β-Si3N4 (0001) surface without adsorbates, surface N atom (bonded to 2 Si, and to B of the adsorbate; 0.2 Å below the adsorbate-free surface's top heavy atom) beside reacted BF3 (split into BF2 (on N and Si) and F (on Si)), surface concentration Γ = 0.67 nm⁻²
functional: r2SCAN ΔSCF on r2SCAN+rVV10 geometries
remark: its lab check passed, but had no case like this; the surface is metastable, as it has a lower form; other products may be lower
binding energy Eb of the nitrogen 1s level with respect to the vacuum level of the surface without adsorbates (calibrated to one measured line): 404.34 eV
EB(N 1s) − EB(substrate N 1s): 1.70 eV
initial-state term of ΔEB(N 1s) relative to the substrate line: 1.18 eV
final-state contribution to the N 1s core-level shift relative to the substrate peak: 0.52 eV